First-principles data

At the RPBE//rev-vdW-DF2 level, the reaction (CH3)2NNH2* → N(CH3)2* + NH2* on Rh(111) precovered with 6.0 N per nm² (1.01 nm² cell) (remark: the layer has a lower arrangement that the search missed; the layer rearranges into a higher form than its reference, and a lower one may exist) shows an activation barrier from the adsorbed reactant of 0.83 eV, a reverse activation barrier from the separately adsorbed products of 1.07 eV and an energy of the transition state less that on the clean surface, both relative to the gas of 0.49 eV.

According to RPBE on rescaled PBEsol geometries, the solute Ru on the (100) surface of Cu (Fm-3m) (unreconstructed, with the step along [011], on the vicinal (9 -1 1) surface with terraces 11.4 Å wide, one Ru per 7.6 Å of step) (remark: not checked against measurements; relaxed with another moment than this method's) has a binding energy to the step (from its best terrace site to its best step site, positive if it gathers at steps) of 0.40 eV, a change in the step energy per length (on moving the Ru from the terrace to the step) of -52 meV/Å, a log10 of the ratio of its best step site's occupancy to its best terrace site's (dilute Boltzmann estimate at 25 °C) of 6.8, a log10 of the ratio of its best step site's occupancy to its best terrace site's (dilute Boltzmann estimate at 200 °C) of 4.3 and a log10 of the ratio of its best step site's occupancy to its best terrace site's (dilute Boltzmann estimate at 400 °C) of 3.0.

According to DFT-LDA, antipolar o-Hf0.5Zr0.5O2 (Pbca) with Ce substituted at 25% of the cation sites (relaxed lattice parameters and positions (zero stress), one Hf12Zr12Ce8O64 SQS, no configurational averaging) (remark: not checked against measurements) has an energy relative to the polar Pca21 phase of 2.5 meV per formula unit.

According to harmonic transition-state theory on optB88-vdW//rev-vdW-DF2, the reaction Ti(CH3CH(CH3)O)(NH2)* → Ti(NH2)* + CH3CH(CH3)O* on N/Ti-terminated TiN(100) (remark: the same calculation in rev-vdW-DF2 missed its lab check on barriers; the saddle has no imaginary mode on a rigid slab) has a log10 of the forward rate constant in s⁻¹ (200 °C) of -11.0, a log10 of the forward rate constant in s⁻¹ (300 °C) of -6.9, a log10 of the forward rate constant in s⁻¹ (400 °C) of -4.1 and a log10 of the backward rate constant in s⁻¹ (300 °C, per site at unit coverages) of 8.2.

At the harmonic transition-state theory on r2SCAN+rVV10//rev-vdW-DF2 level, the reaction cyclo[CH(SiCl2)CHCHCHCH]* → cyclo[CH(SiCl)CHCHCHCH]* + Cl* on Si-terminated hexagonal MoSi2(10-11) (remark: the same calculation in rev-vdW-DF2 missed its lab check on barriers) shows a log10 of the forward rate constant in s⁻¹ (200 °C) of 11.0, a log10 of the forward rate constant in s⁻¹ (300 °C) of 11.2, a log10 of the forward rate constant in s⁻¹ (400 °C) of 11.5 and a log10 of the backward rate constant in s⁻¹ (300 °C, per site at unit coverages) of 7.1.

According to r2SCAN on r2SCAN+rVV10 geometries, intact adsorbed Hf(NEtMe)4 on clean α-Al2O3(0001) (adsorbed at an areal density of 0.73/nm²) has a shift of the vacuum level by the adsorbate (relative to the adsorbate-free surface) of -0.62 eV.

At the rev-vdW-DF2 level, solid Al(iPr-amd)3 (molecular crystal, space group R3, 1 formula unit per primitive cell, hypothetical packing copied from the In analogue, an ordered model of a disordered crystal) (remark: this method missed its lab check on differences between like compounds; this functional's sublimation energies depend on the pseudopotentials) shows a static sublimation energy (no vibrations) of 147.1 kJ/mol, a sublimation enthalpy at 298 K of 143.7 kJ/mol, an energy to separate the crystal into unrelaxed molecules of 151.1 kJ/mol and an energy change of a free molecule on relaxing from its shape in the crystal of -3.9 kJ/mol.

At the scalar-relativistic r2SCAN level, an isolated pair of neutral Cl and Hf atoms (lowest electronic state found, the interaction energy over the bare nuclei's repulsion) (remark: not checked against measurements; lacks spin-orbit coupling, which matters here) shows a screening function (1 Å apart) of 0.00732, a screening function (1.1 Å apart) of 0.00520, a screening function (1.2 Å apart) of 0.00370, a screening function (1.3 Å apart) of 0.00254, a screening function (1.4 Å apart) of 0.00167 and a screening function (1.5 Å apart) of 0.00102.

At the HISS level, O-deficient site (V_O) with added N close to the a-HfO2/a-In2O3 interface (depth in a-In2O3 = 1.3 Å, relative to interface 1) (remark: one site in one model; a nearby site is lower; a lower state of another sort isn't counted; a lower structure may be missing; includes a wider rearrangement of the stack; not checked against measurements) shows a binding energy (positive if bound) relative to a free N atom (charge +2 before and after) of 2.03 eV.

According to r2SCAN meta-GGA, non-crystalline Ta4N (nonmagnetic calculation) (remark: not checked against measurements; a learned potential made the glass) has a density of 15.50 g/cm³ and a density of states at the Fermi level of 0.56 states/(eV atom).

According to transition-state theory on RPBE with PBEsol's prefactor, a single Mo adatom on Pd(100) (remark: the same calculation in r2SCAN+rVV10 missed its lab check on barriers; the adatom is metastable, as it's lower once it enters or rearranges the surface; the program warned about an electronic state; functionals disagree on its spin; the slab's magnetism may be an artefact; the prefactor is assumed, and may be tenfold off; only a scale, as the barrier is under 3 kT) has a rate per path of exchange with a surface atom (25 °C) of 1.6e+12 s⁻¹, a rate per path of exchange with a surface atom (100 °C) of 2e+12 s⁻¹, a rate per path of exchange with a surface atom (250 °C) of 2.7e+12 s⁻¹ and a rate per path of exchange with a surface atom (400 °C) of 3.1e+12 s⁻¹.

According to HSE06 hybrid DFT, N on O's site in amorphous In-Ga oxide (In:Ga = 3:1) (at an O site originally bonded to Ga at 1.81 Å, Ga at 1.99 Å, In at 2.10 Å) (remark: a learned potential made the glass; not checked against measurements, and a related check on crystals missed; a single hole may be bound too weakly; one site in one model; includes a lasting rearrangement of the glass) has an effective correlation energy U of -0.86 eV.

According to r2SCAN meta-GGA, the 10 non-hydroxyl O atoms (those within 4 Å of the defect) at interstitial H (charge +1; as a hydroxyl; nearest metals Ga at 2.4 Å, In at 2.7 Å, Ga at 2.8 Å, Zn at 2.9 Å and In at 3.5 Å) in amorphous InGaZnO4 of low density (5.53 g/cm³) (remark: not checked against measurements; a learned potential made the glass; without the cell's charged background, about 0.2 eV higher per unit of positive charge) has a mean initial-state O 1s binding-energy shift (relative to the same atoms without the defect) of 0.01 eV.

According to r2SCAN meta-GGA, InP (indium phosphide) (F-43m) (uniaxial deformation normal to the (111) planes, Poisson effect suppressed) (remark: on a k-mesh that may miss the band edges) has a theoretical band gap (at 15% tensile strain) of 0.00 eV and a theoretical band gap (at 18% tensile strain) of 0.16 eV.

According to LDA on r2SCAN+rVV10 geometries, a (-201)-oriented freestanding β-Ga2O3 (C2/m) film 6 cation layers thick (indexed on a 12.2 × 3.0 × 5.8 Å cell, 2×1 cell, with 1 × (3 O replaced by 2 N) on each face per 45 Å² cell) (remark: not checked against measurements) has a surface energy (mean of both faces, relative to the crystal and free NH3 and H2O at 0 K) of 2.42 J/m², an energy relative to the bulk β (C2/m) phase and free NH3 and H2O at 0 K of 565.5 meV per cation, an energy change from the bare film (per 3 O replaced by 2 N, taking up NH3 and giving off H2O, negative if favorable) of 3.777 eV and a magnitude of the difference between its faces' vacuum levels of 0.00 eV.

According to r2SCAN meta-GGA, an O atom (of a hydroxyl; neighbours Zn at 2.04 Å (which has 4 O), Zn at 2.12 Å (4 O), Zn at 2.21 Å (5 O); H at 0.972 Å; 0.97 Å from the defect) at interstitial H (charge -1; as a hydroxyl; nearest metals Zn at 2.4 Å, Zn at 2.6 Å, Zn at 2.7 Å, Zn at 2.7 Å and Zn at 2.9 Å) in a-InZnO (In:Zn = 1:1) (remark: not checked against measurements; a learned potential made the glass; it may ionize in a larger cell; metals trap two of the electrons, and in HSE06 such forms are almost never as stable as charge +1; includes a lasting rearrangement of the glass; without the cell's charged background, about 0.2 eV higher per unit of positive charge; with the core hole its sign may differ) has an initial-state O 1s binding-energy shift (relative to its element's mean in the defect-free film) of 1.02 eV and an initial-state O 1s binding-energy shift (relative to the same atom without the defect) of 1.36 eV.